Simulation summary

Q: What does r²SCAN give for As₃₁Ga₃₂N (P4̄3m) (non-spin-polarized)?
A: The theoretical band gap is 0.51 eV.

Task: estimate the HSE06 result for Lu₈Na₇PtS₁₆ (P1).
Answer: theoretical band gap 1.65 eV

Q: What does HSE06 give for Zn16PoS15 (I-43m)?
A: The theoretical band gap is 2.79 eV.

Q: What does HSE06 give for AgBa₂ClO₂ (R3̄m)?
A: The theoretical band gap is 4.03 eV.